When the rubidium telluride Rb2Te5 (space group C2/m) is calculated with r²SCAN+SOC (remark: doubtful: it includes the strain energy of another functional's geometry), the heat of formation is -0.6 eV atom⁻¹.
When CsHF (space group C2/m) (-1.5% uniaxial strain along [100]) is calculated with LDA (remark: doubtful: it relaxed to a cell whose proportions differ from the given one's by over 8%), the average volume per atom is 20 Å3/atom.
When ordered Mg3Si0.5Sn0.5 (space group Amm2) is calculated with HISS, the average volume per atom is 21 Å3/atom.
We ran PET-OMat-S (machine-learned potential) on Cu2ZnSnSe3S (space group Cm) and found that its heat of formation is -0.4 eV atom⁻¹.
We ran HSE06 on intermetallic TiRu7 (space group Fm-3m) (remark: doubtful) and found that its density of electronic states g(E) within roughly 0.2 eV on either side of the Fermi level is 0.988 states/eV per atom.
We ran r2SCAN on the strontium iron cobalt silicide SrFeCoSi2 (space group I-4m2) (biaxially strained by +1.5% in the (001) plane) and found that its average volume per atom is 17 Å3/atom.
When the thallium palladium oxide Tl2PdO2 (space group Cmc21) is calculated with HSE06 (remark: doubtful: it relaxed to a cell whose proportions differ from the given one's by over 8%), the average volume per atom is 22 Å3/atom.
When intermetallic MgTi5 (space group P-6m2) is calculated with PBEsol, the average volume per atom is 17 Å3/atom.